{"formula": "GaInZnO4", "sg": "R3m", "case": "substitutional erbium on the indium site", "xc": "HSE06", "remark": "this charge state isn't settled", "nearest-neighbour Er–O distance, charge state 0 [Å]": 2.24, "displacement of Er from the lattice site in charge state 0 [Å]": 0.15}
{"formula": "NiSi", "sg": "Pnma", "case": "(111) surface, outer planes as cut: Ni/Ni/Si/Ni at depths of 0.0/0.3/1.0/1.2 Å, axes: 5.2 × 3.4 × 5.6 Å", "xc": "optB88-vdW//rev-vdW-DF2", "remark": "not checked against measurements", "work function φ [eV]": 4.72, "experiment": "NiSi (Pnma): work function 4.82 eV"}
{"formula": "wurtzite GaN", "sg": "P63mc", "case": "substitutional silicon on the nitrogen site, charge 0, Cs but nearly C3v symmetry, local vibrational mode: the 2nd highest of 3, in a phonon gap", "xc": "r2SCAN", "remark": "its lab check passed, but had no case like this", "²⁸Si→³⁰Si isotope shift of the harmonic frequency for the defect's Si atom [cm-1]": -9.2}
{"formula": "Ga-substituted Al0.83Sc0.17N in the zinc blende structure, with a Ga cation site fraction of 50%", "case": "zero pressure, one Ga24Al16Sc8N48 SQS", "xc": "r²SCAN+rVV10", "N effective coordination number": 3.9, "mean bond distance of N to its bonded neighbours [Å]": 1.947}
{"formula": "TiSi", "sg": "Pnma", "case": "(100) surface plane, outer planes as cut: Si/Si/Ti/Ti at depths of 0.0/0.6/1.4/2.4 Å, axes: 6.5 × 3.6 × 5.0 Å", "xc": "r²SCAN+rVV10//rev-vdW-DF2", "remark": "not checked against measurements", "work function φ [eV]": 5.03}
{"formula": "YPd2Sn", "sg": "Fm-3m", "case": "r2SCAN structure", "xc": "PBEsol + Boltzmann transport with a constant mean free path", "remark": "the same calculation in r2SCAN missed its lab check; the lattice has imaginary phonons at 295 K in one or more functionals", "295 K Hall concentration (unsigned, from the mean Hall coefficient) [×10²² cm⁻³]": 2.01, "Hall mobility per nanometre of carrier mean free path (T = 295 K) [cm²/(V s)]": 2.21}
{"formula": "4H-SiC", "case": "titanium at an interstitial site, 4H polytype, charge +2, spin 1, about C3v symmetry, nucleus: Ti with 6 C at 2.09 to 2.34 Å and 6 Si at 2.22 to 2.53 Å, part of the defect and with the most spin", "xc": "PBEsol on HSE06 geometries", "net unpaired spin inside the atomic Voronoi polyhedron [electrons]": 0.969}
{"formula": "surface reaction NHN(ads) → NH(ads) + N(ads) on the Mo/N termination of β-Mo2N(001)", "xc": "harmonic transition-state theory on optB88-vdW//rev-vdW-DF2", "remark": "the same calculation in rev-vdW-DF2 missed its lab check on barriers", "log10 of the forward rate constant in s⁻¹ at 200 °C": 3.4, "log10 of the forward rate constant in s⁻¹ at 300 °C": 5.2, "log10 of the forward rate constant in s⁻¹ at 400 °C": 6.4, "log10 of the reverse rate constant in s⁻¹ at 300 °C, per site at unit coverages": -7.9}
{"formula": "a-TiO2 surface terminated by OH (4.1 nm⁻²), with Ru(PhEt)(Et-chd) anchored through Ru to the O of a surface O-H group whose H has moved to the Et-chd ligand", "case": "reaction Ru(PhEt)(Et-chd·H)* + H2 → RuH(PhEt)(Et-chd·H)* + H* (with that H on an atom that held the fragment), surface cell area 1.46 nm²", "xc": "HSE06-D3(BJ)//r²SCAN+rVV10", "remark": "not checked against measurements; a lower path may exist; one patch of a glass that a learned potential made; the precursor's own reaction is doubtful", "E_a from the adsorbed state [eV]": 1.08, "E_TS relative to the separated reactants [eV]": 0.96}
{"formula": "Si0.5Ge0.5(100)(2×1) with one H per dimer atom", "case": "etch step (*Ge)2(*SiH)GeF + HF(g) + H2O(g) → (*Ge)(*SiH)GeF2 + *GeH + H2O(g) (HF breaking the Ge-Ge back bond, with H2O as the proton's relay), 1.22 nm² supercell", "xc": "r²SCAN+rVV10", "remark": "one random arrangement of the alloy", "zero-point correction to the activation barrier from the adsorbed state [eV]": -0.14, "zero-point vibrational energy correction to the TS energy, with separated reactants as the zero of energy [eV]": 0.04, "ZPE correction to the coadsorption energy of the two reactant molecules before reaction [eV]": 0.17, "difference in zero-point vibrational energy between the separated products and the separated reactants [eV]": 0.00}
{"formula": "H3PO4-assisted hydrolysis of the Si–N bond in the silicon nitride cluster model Si(NH2)(OH)2-NH2 in aqueous solution", "case": "explicit solvation by 3 further H2O, 1 mol dm⁻³ etchant, by an associative mechanism", "xc": "ωB97M-V/SMD//B3LYP-D4", "remark": "this method missed its lab check", "electronic energy ΔE of the prereaction complex referenced to the free reactants [kJ mol⁻¹]": -77.2, "ΔE‡_el (separated reactants → TS1, Si-O bond formation) [kJ mol⁻¹]": -70.2, "ΔE_elec of the first intermediate (adduct) vs. separated reactants [kJ mol⁻¹]": -92.9, "TS2 electronic energy (H transfer, vs. free reactants) [kJ mol⁻¹]": -80.5, "E_el(INT2, adduct) − E_el(separated reactants) [kJ mol⁻¹]": -89.1, "ΔE(TS3) vs. separated reactants (2 H transfers) [kJ mol⁻¹]": -71.8}
{"formula": "V", "sg": "Im-3m", "case": "bound vacancy–carbon pair", "xc": "r2SCAN", "remark": "not checked against measurements; run without spin, though r2SCAN would give the crystal moments", "common logarithm of the vacancy content per matrix atom that puts half of the C in C–vacancy complexes at 100 °C": -5.8, "common logarithm of the vacancy content per matrix atom that puts half of the C in C–vacancy complexes at 400 °C": -3.6, "common logarithm of the vacancy content per matrix atom that puts half of the C in C–vacancy complexes at 800 °C": -2.6}
{"formula": "peroxide O-O dimer (self-trapped holes, defect charge +2) in amorphous In-Zn-O (1:3 In:Zn)", "case": "on atoms within a few Å of an O site at the top of the valence band, originally bonded to Zn at 1.98 Å, Zn at 1.98 Å, In at 2.07 Å, Zn at 2.14 Å", "xc": "HSE06 (relaxed in HSE06)", "remark": "a learned potential made the glass; not checked against measurements, and a related check on crystals missed; one site in one model", "effective two-electron correlation energy (U_eff) [eV]": -0.57}
{"formula": "single gas-phase pair of neutral Ar and Co atoms", "case": "unrestricted formalism, lowest electronic state obtained", "xc": "scalar-relativistic r²SCAN", "spin-squared expectation value ⟨S²⟩ at 0.2 Å": 0.75, "spin-squared expectation value ⟨S²⟩ at 0.25 Å": 0.75, "spin-squared expectation value ⟨S²⟩ at 0.3 Å": 0.77, "spin-squared expectation value ⟨S²⟩ at 0.35 Å": 0.76, "spin-squared expectation value ⟨S²⟩ at 0.4 Å": 0.76, "spin-squared expectation value ⟨S²⟩ at 0.45 Å": 0.76}
{"formula": "amorphous Ga-Zn oxide (Ga:Zn = 1:2)", "case": "O atom (bonded to 2 Ga and 1 Zn; 3.09 Å from the defect) at an O vacancy holding one H (charge -1; as H on metal; the missing O was bonded to 2 Ga and 1 Zn; nearest metals Zn at 1.6 Å, Ga at 1.8 Å, Zn at 3.0 Å, Ga at 3.2 Å and Zn at 3.3 Å)", "xc": "HSE06 on r²SCAN geometries", "remark": "such values missed their lab check; a learned potential made the glass; metals trap two of the electrons, and in HSE06 such forms are almost never as stable as charge +1", "¹⁷O quadrupolar coupling constant C_Q [MHz]": 4.51}
{"formula": "M-phase (P21/c) Hf0.5Zr0.5O2 (110) film with 8 layers of metal ions and vacuum on both sides", "case": "interleaved Hf and Zr planes, top and bottom surfaces each with 3 H2O adsorbed per 38 Å² cell", "xc": "r²SCAN+rVV10", "remark": "not checked against measurements; sensitive to the arrangement of H; the k-mesh can miss a band edge", "bulk-based electron affinity of the surface with the higher vacuum level [eV]": 1.90, "electron affinity from the bulk CBM at the surface with the lower vacuum level [eV]": 1.79}